Calculated properties

formula, case, method, remark, static permittivity perpendicular to c (at fixed strain), static permittivity along c (at fixed strain)
Sr-doped wurtzite Zn0.67Mg0.33O with Sr on 16.7% of cation sites, "0 GPa, Zn24Mg16Sr8O48 quasirandom supercell, single configuration", DFT-r2SCAN, not checked against measurements, 8.16, 9.04
"GaN (wurtzite), Mg content 12.5% and Sn content 12.5% of cation sites", "0 GPa, Ga36Mg6Sn6N48 quasirandom supercell, single configuration", r2SCAN+rVV10, not checked against measurements, 10.07, 11.36